{"compound": "a-Na2Si2O5", "system": "one H2 molecule, at one cell's bottleneck, in a ring of 2 Na, 3 Si and 5 O atoms, centred 1.74 Å from the nearest atom of the undisturbed glass, closest contact H to O 2.01 Å", "method": "PBE0-D3(BJ) on r2SCAN+rVV10 geometries", "remark": "not checked against measurements; a learned potential made the glass; bonds of the glass change", "percolation barrier for permeation through the glass, measured from the free gas [eV]": 0.58, "ETS − E_min for diffusion (TS: highest point of the easiest path through the glass, min: lowest-energy site) [eV]": 0.75}
{"compound": "rutile TiO2", "space_group": "P42/mnm", "system": "Al on Ti's site next to interstitial H, charge -1, spin 1/2, about C1 symmetry, nucleus: Ti with 6 O at 1.97 to 2.04 Å, with the most spin", "method": "HSE06", "remark": "hardly checked against measurements for such a metal; much of the isotropic part may be the PAW potential's error; the orbital term is left out, and may be large", "isotropic part of the ⁴⁷Ti hyperfine tensor [MHz]": 29.7}
{"compound": "O3* → O2* + O* on Ru(10-15) precovered with 8.9 O/nm²", "system": "periodic surface cell of 1.35 square nanometres", "method": "harmonic transition-state theory on RPBE//rev-vdW-DF2", "remark": "the layer rearranges into a higher form than its reference, and a lower one may exist; the search may have missed a lower arrangement of the layer; the barrier may be far too high, as the top wasn't joined to the reactant; no saddle, as the path falls straight to the products", "log10 of the site-normalized backward rate constant in s⁻¹ at unit coverages, 300 °C": -7.0}
{"compound": "oxygen vacancy with added NH near the interface of orthorhombic HfO2(100) on amorphous SiO2", "system": "located 0.3 Å inside the orthorhombic HfO2 layer from interface 1", "method": "r2SCAN", "remark": "one site in one model; a metastable level in HSE06; a nearby site is lower; a lower state of another sort isn't counted; includes a wider rearrangement of the stack; its depth differs with its charge; the same calculation in HSE06 missed its lab check", "ε(+2/+1) − E_VBM (orthorhombic HfO2) [eV]": 0.94}
{"compound": "an isolated pair of neutral Lu and Hg atoms", "system": "lowest electronic state found", "method": "scalar-relativistic r2SCAN", "E_HOMO at R = 2.8 Å [eV]": -3.24}
{"compound": "amorphous Ga-Zn-O with Ga:Zn = 1:5", "system": "O atom (of a hydroxyl; neighbours Zn at 2.04 Å (which has 4 O), Zn at 2.12 Å (5 O), Zn at 2.34 Å (4 O); H at 0.995 Å; 1.0 Å from the defect) at interstitial H (charge -1; as a hydroxyl; nearest metals Zn at 2.3 Å, Zn at 2.4 Å, Zn at 2.5 Å, Ga at 2.5 Å and Zn at 2.7 Å)", "method": "r2SCAN ΔSCF", "remark": "a learned potential made the glass; metals trap two of the electrons, and in HSE06 such forms are almost never as stable as charge +1; includes a lasting rearrangement of the glass; without the cell's charged background, about 0.2 eV higher per unit of positive charge", "ΔBE(O 1s) relative to the O mean in the defect-free film [eV]": 0.55}
{"compound": "C", "space_group": "Fd-3m, No. 227", "system": "Ag at a substitutional site (Ag_C), spin magnetic moments of 3 and 2 μB in charge states 0 and -1, respectively", "method": "DD-r2SCAN", "remark": "the spin is unsure; such values missed their lab check", "relaxation energy in charge state 0, from the equilibrium geometry of charge state -1 [eV]": 0.15, "Huang–Rhys factor in charge state 0, starting from the geometry of charge state -1": 3.9, "1D effective phonon energy ħΩ, charge 0, 0/-1 CCD [meV]": 38, "relaxation energy in charge state -1, from the equilibrium geometry of charge state 0 [eV]": 0.13, "Huang–Rhys factor in charge state -1, starting from the geometry of charge state 0": 3.5, "1D effective phonon energy ħΩ, charge -1, 0/-1 CCD [meV]": 36}
{"compound": "gaseous Y(SMe)3", "system": "name: tris(methanethiolato)yttrium", "method": "binary-encounter-Bethe (BEB) theory on G0W0 levels//ωB97X-D3(BJ)", "remark": "not checked against measurements", "electron-impact ionization rate constant (Maxwellian EEDF, Te = 2 eV) [m³/s]": 1.5e-15, "electron-impact ionization rate constant (Maxwellian EEDF, Te = 3 eV) [m³/s]": 9.9e-15, "electron-impact ionization rate constant (Maxwellian EEDF, Te = 5 eV) [m³/s]": 5.3e-14, "electron-impact ionization rate constant (Maxwellian EEDF, Te = 10 eV) [m³/s]": 2.3e-13}